First-principles data

Crystal	Space group	Case	Theory	Remark	Result
Sn-doped coincidence interface between Ru(0001) and Ti(0001)	-	solute coverage 1 atom per 1.01 nm², 16:13 coincidence cell, 13.9° rotation, Ti strained 2.2% and 2.2%	DFT (r2SCAN)	not checked against measurements; an idealized interface, with no sites tried inside the Ti	segregation energy at the most stable site, relative to a substitutional site in bulk Ru (negative = favorable segregation) -0.61 eV
Si(100)-(2×1), with one H on each dimer atom	-	those unreacted Si-H bonds that were held in place (3 per cell) around the step Si-H* + MoCl5 → Si-MoCl4* + HCl, 1.2 nm² cell	finite-field PBEsol	not checked against measurements; the product may have lower forms; each bond is taken as a local mode	post-reaction IR intensity summed over their stretching modes, with the field perpendicular to the surface 14 km/mol
the reaction HCHO* → HCO* + H* on Ru(0001) precovered with 1.9 (EtCp) per nm²	-	1.59 nm² cell	RPBE//rev-vdW-DF2	the clean surface's cell may differ in width	ΔE_TS relative to the clean surface (gas-phase reference for both) 0.32 eV
indium zinc oxide (amorphous, 5 In per 1 Zn)	-	O atom (of those within 4 Å) whose 1s level changes most at an O vacancy (charge 0)	r2SCAN ΔSCF	not checked against measurements; a learned potential made the glass; most sites may ionize in a larger cell; some sites aren't minima in HSE06; some sites include a lasting rearrangement of the glass	O 1s BE shift vs. the defect-free film's O mean (average of 21 sites) 0.05 eV; shift in O 1s core-electron binding energy (ΔCEBE) from the O average of the film without defects, minimum of 21 sites -0.92 eV; O 1s chemical shift with respect to the average O 1s binding energy in the defect-free film, highest of 21 sites 0.58 eV; O 1s ΔBE spread (1σ over 21 sites) 0.39 eV; O 1s core-level binding energy shift relative to the O average in the defect-free film, averaged over the 3 sites bonded to 2 In and 2 Zn 0.02 eV; average O 1s binding energy shift of the 4 O atoms coordinated by 3 In, with respect to the O average in the defect-free film -0.48 eV
gaseous AsHEt	-	name: ethylhydridoarsenic	G0W0@ωB97X-D3(BJ)//ωB97X-D3(BJ)	not checked against measurements	E_B of occupied level 7 (numbered from the HOMO, degenerate levels grouped) 15.0 eV; E_B of occupied level 8 (numbered from the HOMO, degenerate levels grouped) 15.7 eV; E_B of occupied level 9 (numbered from the HOMO, degenerate levels grouped) 18.1 eV; E_B of occupied level 10 (numbered from the HOMO, degenerate levels grouped) 18.9 eV; E_B of occupied level 11 (numbered from the HOMO, degenerate levels grouped) 20.9 eV; E_B of occupied level 12 (numbered from the HOMO, degenerate levels grouped) 21.1 eV
zinc blende silicon carbide	-	Al–C defect pair (Al(Si)–C(Si)), 3C polytype, charge -1, Cs symmetry, local vibrational mode: the 3rd highest of 4, in a phonon gap	DFT (r2SCAN)	its lab check passed, but had no case like this	harmonic wavenumber 676 1/cm; harmonic frequency with ¹³C substituted for ¹²C at the defect C atom 672 1/cm
monoclinic HfO₂(001) film on an amorphous SiO₂ substrate	-	O atom (bonded to 2 Si at 1.62 to 1.63 Å with an angle of 146°; 4.3 Å from the defect's centre; 3.6 Å into the amorphous SiO2 from the interface) at an O vacancy (charge +2; 6.2 Å into the amorphous SiO2 from the interface) in a stack	PBEsol ΔSCF on HSE06 geometries	atoms' shifts narrowly missed their lab check; one small model of the interface; includes a wider rearrangement of the stack; atoms move off their sites; includes this model's interface dipole; not converged with the cell's size	O 1s CLS vs. the average BE in the defect-free m-HfO₂ interior 2.18 eV; frozen-orbital (initial-state) contribution to the O 1s BE shift relative to the mean line of the defect-free monoclinic HfO₂ interior 0.70 eV
Ge(100)-(2×1), with one H on each dimer atom	-	etch step (*Ge)2(*GeH)Ge• + HCl(g) → (*Ge)2(*GeH)GeCl + H(g) (the dangling bond taking Cl from HCl), 1.28 nm² cell	transition-state theory on RPBE//r2SCAN+rVV10	r2SCAN+rVV10 missed its lab check on barriers; semilocal DFT tends to lower or remove radicals' barriers	log10 of the forward rate per vacant site (s⁻¹) from the gas at a reactant partial pressure of 1 Torr and 25 °C -13.9; log10 of the forward rate per vacant site (s⁻¹) from the gas at a reactant partial pressure of 1 Torr and 250 °C -6.1; log10 of the forward rate per vacant site (s⁻¹) from the gas at a reactant partial pressure of 1 Torr and 600 °C -1.7
V_N near the Si₃N₄/GaN interface on the polar faces of GaN	-	depth 2.2 Å in a-Si₃N₄ from interface 2 with the N face (0001̄) of GaN, site with 3 Si neighbours, E_F = E_V(GaN), referenced to isolated N₂ molecules	HISS	one site in one model; a nearby site is lower; a lower state of another sort isn't counted; its rebonding leaves an atom further out short of a bond; not checked against measurements	formation energy of the defect with charge q = +3 -5.21 eV
GaAlAs₂:Mg (P-4m2, [Mg] = 6.8×10²⁰ cm⁻³, 6.25% of Al sites)	-	ordered alloy, periodic dopants in charge state q = 0, undoped lattice parameters from r2SCAN, w/o SOC	TASK on r2SCAN geometries	not checked against measurements	penetration of the Fermi level into the valence band of the impurity-free host with as many holes in a uniform negative background 0.192 eV
IrSi	Pnma	Mo migration by the vacancy mechanism, on Ir's site, paired with a vacancy of Ir, axes b < a < c	optB86b-vdW on r2SCAN geometries	not checked against measurements; an upper bound; activation energies built on it missed their lab check	E_m along [010] 2.70 eV; upper-bound migration barrier for diffusion in the (100) plane 2.84 eV; upper bound on the migration barrier for three-dimensional diffusion 3.07 eV; highest transition-state energy among the impurity hops, referenced to the ground-state impurity–vacancy complex 2.70 eV
amorphous Al₃O₃N network	-	one Ne atom, site of lowest insertion energy in one supercell, nearest atom of the unperturbed glass 2.51 Å from its center, tightest contact Ne–O 2.61 Å	PBE0-D3(BJ) on r2SCAN+rVV10 geometries	not checked against measurements; a learned potential made the glass	solution energy E_sol (gas-phase reference, negative = bound) 0.25 eV
hydroxylated monoclinic HfO₂(1̄11) with 2.3 singly coordinated (terminal) OH, 2.3 bridging OH and 2.3 H₂O per nm²	-	reaction O-H* + InMe3 → O-InMe2* + CH4 (first ligand exchange), 1.31 nm² simulation cell	ωB97M-V//r2SCAN+rVV10	not checked against measurements; other bonds change too	ΔE_ads before reaction (negative if bound) -1.09 eV
platinum interstitial in amorphous Zr₄₁Si₁₁N₄₈	-	geometry-optimized from the largest cavities, site average	DFT (r2SCAN)	not checked against measurements; a learned potential made the glass	solution energy referenced to bulk Pt -0.69 eV
Al,Mo co-doped antipolar orthorhombic Pbca HfO₂ with 12.5% Al and 6.25% Mo on the cation sites	-	zero external stress, random alloy modelled by one Hf₂₆Al₄Mo₂O₆₄ SQS	r2SCAN+rVV10	not checked against measurements	smallest of the three pseudocubic lattice parameters 4.948 angstrom; b_pc (a_pc ≤ b_pc ≤ c_pc) 5.004 angstrom; longest cell edge in the pseudocubic setting 5.172 angstrom
single Si vacancy in the near-interface region of HfO₂ on (001)-oriented Si	-	3.0 Å into the Si from interface 2, the lower (001) face of Si against HfO2, at a site bonded to 4 Si	hybrid DFT (HSE06)	one site in one model; a broken-symmetry spin state; this method missed its lab check	0/-1 trap level above the silicon valence band edge 0.74 eV; E_CBM(Si) − ε(0/-1) 0.39 eV; (0/-1) charge transition level above the VBM of amorphous HfO₂ 3.57 eV; separation between the amorphous HfO₂ conduction-band edge and the 0/-1 trap level, E_C − E_t 1.98 eV
NaCl-type MgO supercell (16 f.u.) with 1 Sc and 1 Li substituting for Mg	-	stress-free I4/mmm structure, most stable ordering found, pseudocubic frame with a ≤ b ≤ c	PBEsol on r2SCAN+rVV10 geometries	this method missed its lab check	clamped-ion permittivity ε_∞,a 3.30; b-axis optical permittivity 3.30; optical dielectric constant along the c axis 3.30
Ga(CH₃O)F₂···CH₃OH precursor complex on the gas-phase protolysis pathway to Ga(CH₃O)₂F + HF	-	singlet state	PW6B95-D3(BJ)//ωB97X-D3(BJ)	not checked against measurements	enthalpy change from the free reactants at 298 K -97.7 kJ/mol
amorphous In-Ga oxide (In:Ga = 1:1)	-	O atom (bonded to 2 In and 2 Ga at 1.92 to 2.17 Å), defect-free, quenched sample 6	DFT (r2SCAN)	such values missed their lab check; a learned potential made the glass; the sign means little, as η is near 1	oxygen-17 quadrupolar coupling C_Q -1.88 MHz; quadrupolar asymmetry 0.91
Ni2Al3	P-3m1	Ar migration by the interstitial mechanism	DFT (r2SCAN)	not checked against measurements; reaching this path from the most stable site may cost more	migration barrier for 3D diffusion without ZPE correction 3.24 eV; zero-point-corrected energy barrier to three-dimensional migration 3.22 eV
amorphous As₂Se₃ network	-	reaction As-As + HF → As-F + H-As of one molecule with one As-As bond, representative site, As–As bond 2.46 Å, attacked As bound to 2 Se and 1 As, leaving As bound to 2 Se and 1 As at 88° and 105° to the bond	transition-state theory on r2SCAN+rVV10	not checked against measurements; a learned potential made the glass; the highest of 2 saddles; no tunnelling or back reaction	log10(A/s⁻¹) at 900 °C (ZPE term included in A) 12.6
adsorbate-free Pd(111)	-	Cl atom (bonded to 3 Pd of the surface) of the adsorbed product of the step MoCl5 → MoCl4* + Cl*, surface coverage 0.95 nm⁻²	r2SCAN on r2SCAN+rVV10 geometries	may be in another magnetic state; the product may have lower forms	Bader effective charge of chlorine in the ground state -0.38 e; net Bader charge of the core-ionized chlorine atom, core-hole charge included 0.01 e; screening electrons gained by the adsorbate with the core hole (Bader count, which overstates charge transfer) 0.69
polar o-Hf₀.₅Zr₀.₅O₂(001) (space group Pca2_1) between HfN(001) electrodes in short circuit	-	8 cation planes thick, ordered alloy, rock-salt HfN strained to fit the film, abrupt single-domain model, polarization counted from cubic fluorite, at the interface that the polarization points toward	r2SCAN+rVV10	not checked against measurements; the film became distorted at an interface	areal density of Hf(film)–N(electrode) contacts 3.8 per nm²; minimum distance between Hf in the film and N in the electrode 2.39 angstrom; ⟨d⟩ of Hf(film)–N(electrode) contacts 2.42 angstrom; areal density of Zr(film)–Hf(electrode) contacts 15.1 per nm²; minimum distance between Zr in the film and Hf in the electrode 3.18 angstrom; ⟨d⟩ of Zr(film)–Hf(electrode) contacts 3.52 angstrom
polar orthorhombic (Pca21) HfO2 with Sc on 6.25% of the cation sites and compensating vacancies on 1.56% of the O sites	-	(001) film at -2% biaxial strain, one quasi-random Hf30Sc2O63 cell, uniform polarization reversal with oxygen crossing the cation planes, through Pbcm	r2SCAN+rVV10	-	average anion displacement relative to the cations 0.690 angstrom; effective anion charge averaged over the switching path -1.97 e
the gas-phase dissociative electron attachment e⁻ + Co(CO)2(NO)(NCMe) → Co(CO)(NO)(NCMe)⁻ (rearranged) + CO	-	NCMe: acetonitrile	ωB97M-V//ωB97X-D3(BJ)	not checked against measurements; the double hybrid and the other functionals disagree; spin-contaminated	thermodynamic energy threshold E_thr at 0 K 0.06 eV
AbC AbC-stacked PtSSe/HfS₂ heterobilayer with PtSSe on top, ordered Se-Pt-S from the bottom	-	stacking sequence read from the bottom up, capital letters denote anions, lattice-matched by strain	r2SCAN+rVV10	not checked against measurements	VB maximum position w.r.t. the vacuum above the slab (at 0.41 of the Γ→K segment) -6.664 eV; layer-resolved VBM weight (layer 1, numbered bottom to top) 2 %; layer-resolved VBM weight (layer 2, numbered bottom to top) 98 %; CBM energy at the M point referenced to the top-surface vacuum level -5.883 eV; layer-resolved CBM weight (layer 1, numbered bottom to top) 99 %; layer-resolved CBM weight (layer 2, numbered bottom to top) 1 %
aluminum nitride	-	Cr-on-Al substitution, charge +1, spin 1, about C3v symmetry, nucleus: Al with 4 N at 1.88 to 1.92 Å, 4.95 Å from the atom with the most spin	hybrid DFT (HSE06)	the isotropic part lacks core polarization	²⁷Al isotropic hyperfine coupling constant 0.19 MHz; ²⁷Al anisotropic hyperfine constant b (A∥ = a + 2b) 0.16 MHz
β-gallium oxide	-	Ca–Zn defect pair (Ca(Ga)–Zn(Ga)), charge -1, spin 1/2, on the Ga site with 4 O at a mean 1.84 Å and the Ga site with 6 O at a mean 2.00 Å, about C1 symmetry, nucleus: Ca with 6 O at 2.18 to 2.32 Å, part of the defect, 2.24 Å from the atom with the most spin	DD-PBE0 on HSE06 geometries	-	⁴³Ca nuclear quadrupole coupling constant 3.08 MHz; Voronoi spin population of the atom -0.003 electrons
gas-phase reaction HfCp2Cl2 + cyclo[OSiH2OSiH2] → Hf(OSiH2OSiH2(cyclo[CHCHCHCHCH]))CpCl2	-	second reactant: a molecular model of a siloxane ring of two Si; surface modeled: silica	PBE0-D3(BJ)//ωB97X-D3(BJ)	not checked against measurements	reaction enthalpy ΔH_r (298 K) -75.6 kJ/mol
hydroxylated (101) face of α-cristobalite SiO₂ with 4.9 OH nm⁻² present as single silanols	-	gain peak (mostly the umbrella of CH3 bonded to Si) in the infrared difference spectrum (after less before, reacting groups only, field normal to the surface, 20 cm-1 line width) of the step O-H* + SiMe3(OMe) → O-SiMe2(OMe)* + CH4, slab model with a cell area of 1.6 nm²	r2SCAN+rVV10	such values missed their lab check in r2SCAN+rVV10; the product may have lower forms	harmonic wavenumber 1282 1/cm
adsorbate-free Pt(111)	-	C atom (bonded to 3 H and N; one of 2 alike) of intact adsorbed SiMe3(NMe2), surface coverage 0.94 nm⁻²	r2SCAN ΔSCF on r2SCAN+rVV10 geometries	its lab check passed, but had no case like this	BE(C 1s) relative to the Fermi edge with single-line experimental calibration 284.96 eV
W–O bond cleavage in WO₂(OH)-OWO₂OH (a cluster model of WO₃) by HBr in aqueous solution	-	via initial addition of the incoming ligand to the metal, 1 M etchant as a preformed complex, 3 added explicit waters	PBE0-D3(BJ)/SMD//B3LYP-D4	this method missed its lab check; the metal has fewer neighbors than in many solids, so may react far more easily than its film; the metal may hold too few waters; ωB97M-V's barriers on metals are below measured ones; forms with a further bridge, which can be much lower, were left out	Gibbs free energy of activation ΔG‡ at 25 °C for the greatest climb from the reactants or any previously reached minimum 49.0 kJ/mol; log10(k_Eyring/s⁻¹) per bond at 25 °C with 1 mol/L pre-associated etchant 4.2